compound, case, theory, remark, "lg r at 25 °C (reaction frequency r per bond in s⁻¹, gas uptake equilibrated at 1 bar)"
amorphous La2Si2O7 network, "reaction Si-O + HF → Si-F + H-O of one molecule with one Si-O bond, one scissile bond of 1.64 Å chosen for a low-energy product, 4 O around the attacked Si, 1 Si and 2 La around the leaving O at 96° and 108° to the scissile bond", transition-state theory on r2SCAN+rVV10, "not checked against measurements; a learned potential made the glass; other bonds change too; may be several orders of magnitude too high; the search is unsure in glasses with a metal; the highest of 2 saddles; rough, as the saddle's unstable mode wasn't resolved; a higher saddle may lie on the way; no tunnelling or back reaction", -7.0